DFT results

## Cd5S2Te3 (No. 44)
r²SCAN+SOC results
harmonic average of the effective mass of holes over crystal directions: 0.213 m_e

## HfSn2S6 (C2/m)
rev-vdW-DF2 results
harmonic average of the effective mass of holes over crystal directions: 0.556 m_e

## YScCuS2Te2O14 (P1)
DFT-r2SCAN results
remark: doubtful
harmonic average of the effective mass of holes over crystal directions: 7.527 m_e

## Ba2ZnNAs (No. 11)
DFT-PBEsol results
harmonic average of the effective mass of holes over crystal directions: 0.268 m_e
isotropic shear modulus μ (Hill approximation): 24.22 GPa
Young's modulus E in the Hill approximation: 61.96 GPa
Poisson's ratio ν_H in the Hill approximation: 0.279
longitudinal wave velocity of the polycrystalline aggregate: 3.739 km s⁻¹

## HgZn2S3 (R3m)
DFT-r2SCAN results
harmonic average of the effective mass of holes over crystal directions: 0.415 m_e

## FrLuS2 (No. 194)
DFT-r2SCAN results
harmonic average of the effective mass of holes over crystal directions: 0.684 m_e

## WMoS2Te2 (Pm)
r²SCAN+D3(BJ) results
harmonic average of the effective mass of holes over crystal directions: 0.885 m_e
median optical transition energy: 3.670 eV

## RhTeBr (C2/m)
rVV10 results
harmonic average of the effective mass of holes over crystal directions: 0.727 m_e
isotropic shear modulus μ (Hill approximation): 18.32 GPa
Young's modulus E in the Hill approximation: 47.28 GPa
Poisson's ratio ν_H in the Hill approximation: 0.290

## TeAsCl (No. 186), 2D sheet, 1 layer
r²SCAN+rVV10 results
harmonic average of the effective mass of holes over crystal directions: 0.850 m_e

## LaBi2Sn3O6Br3 (No. 8)
DFT-r2SCAN results
harmonic average of the effective mass of holes over crystal directions: 1.184 m_e
mixing enthalpy with respect to Fmm2 LaSnO2Br and Fmm2 BiSnO2Br: -6.988 meV per atom

## In2Al5GaP6Sb2 (No. 6)
DFT-r2SCAN results
harmonic average of the effective mass of holes over crystal directions: 0.243 m_e
mixing enthalpy with respect to R3m InAl3P3Sb and R3m InGa3P3Sb: -13.03 meV per atom

## MgGeSbAs (No. 24)
DFT-PBEsol results
remark: doubtful: the gap is so narrow that the bands may be inverted
harmonic average of the effective mass of holes over crystal directions: 0.073 m_e

## CaMgZn2Se4 (Amm2)
DFT-PBEsol results
remark: doubtful
harmonic average of the effective mass of holes over crystal directions: 1.616 m_e

## Cs4BeAs2 (R-3m)
DFT-r2SCAN results
harmonic average of the effective mass of holes over crystal directions: 1.305 m_e
isotropic shear modulus μ (Hill approximation): 6.10 GPa
Young's modulus E in the Hill approximation: 15.96 GPa
stiffness matrix element C11: 23.40 GPa
stiffness matrix element C12: 11.49 GPa
stiffness matrix element C13: 5.80 GPa

## Cs2AgCuO4 (No. 38)
DFT (LDA) results
remark: doubtful
harmonic average of the effective mass of holes over crystal directions: 2.104 m_e

## Al3Ga3PAs2Sb3 (No. 8)
DFT-r2SCAN results
harmonic average of the effective mass of holes over crystal directions: 0.164 m_e
mixing enthalpy with respect to Cm Ga6PAs2Sb3 and Cm Al6PAs2Sb3: 21.21 meV per atom

## La4SeS3O4 (No. 8)
DFT-PBEsol results
remark: doubtful
harmonic average of the effective mass of holes over crystal directions: 0.810 m_e

## FrLiMgTe2 (I-4m2)
DFT-PBEsol results
harmonic average of the effective mass of holes over crystal directions: 1.911 m_e
isotropic shear modulus μ (Hill approximation): 12.76 GPa
Young's modulus E in the Hill approximation: 31.54 GPa
stiffness matrix element C11: 42.53 GPa
stiffness matrix element C12: 8.88 GPa

## GaBN2 (No. 38)
r²SCAN+rVV10 results
remark: doubtful
harmonic average of the effective mass of holes over crystal directions: 1.762 m_e

## CsRb3Te2Cl8Br4 (No. 115)
DFT-r2SCAN results
harmonic average of the effective mass of holes over crystal directions: 1.358 m_e
mixing enthalpy with respect to I4/mmm Cs2TeCl4Br2 and I4/mmm Rb2TeCl4Br2: 0.894 meV per atom

## LaPtSbO6 (No. 149)
DFT-HSE06 results
remark: doubtful
harmonic average of the effective mass of holes over crystal directions: 2.152 m_e

## Rb2TeBr2Cl2I2 (No. 12)
DFT-HSE06 results
harmonic average of the effective mass of holes over crystal directions: 1.263 m_e
mixing enthalpy with respect to I4/m Rb2TeBr4I2 and I4/m Rb2TeCl4I2: 0.521 meV per atom

## Cs5HBr4 (I4/mmm)
DFT-PBEsol results
harmonic average of the effective mass of holes over crystal directions: 1.763 m_e
isotropic shear modulus μ (Hill approximation): 5.72 GPa
Young's modulus E in the Hill approximation: 14.76 GPa
stiffness matrix element C11: 19.31 GPa
stiffness matrix element C12: 13.06 GPa

## AlGa2Se3 (No. 2)
rVV10 results
remark: doubtful: it relaxed to a cell whose proportions differ from the given one's by over 8%
harmonic average of the effective mass of holes over crystal directions: 0.193 m_e
isotropic shear modulus μ (Hill approximation): 16.78 GPa
Young's modulus E in the Hill approximation: 42.62 GPa
maximum phonon frequency at Γ (simulation cell): 365.8 1/cm
mixing enthalpy with respect to R-3m GaSe and R-3m AlSe: -13.52 meV per atom
Poisson's ratio ν_H in the Hill approximation: 0.270

## WMo4S4Se6 (No. 8), 2D sheet, 1 layer
DFT (LDA) results
remark: doubtful
harmonic average of the effective mass of holes over crystal directions: 0.572 m_e

## Rb2NiH4 (No. 139)
DFT-PBEsol results
remark: doubtful
harmonic average of the effective mass of holes over crystal directions: 8.963 m_e

## SrCa4MgO6 (No. 12)
vdW-DF-cx results
harmonic average of the effective mass of holes over crystal directions: 0.846 m_e

## La3NOS2 (No. 12)
N12 results
remark: doubtful
harmonic average of the effective mass of holes over crystal directions: 4.234 m_e

## CaMg3O8 (No. 148)
DFT-r2SCAN results
harmonic average of the effective mass of holes over crystal directions: 1.629 m_e
mixing enthalpy with respect to Pa-3 MgO2 and Pa-3 CaO2: 12.89 meV per atom

## SnGe3RuP4 (No. 1)
MS-PBEl results
harmonic average of the effective mass of holes over crystal directions: 1.235 m_e

## InAt3 (No. 12), 2D sheet, 1 layer
MS-B86bl results
harmonic average of the effective mass of holes over crystal directions: 0.495 m_e

## Pb2Cd2SnSe5 (R-3m)
DFT (LDA) results
harmonic average of the effective mass of holes over crystal directions: 0.394 m_e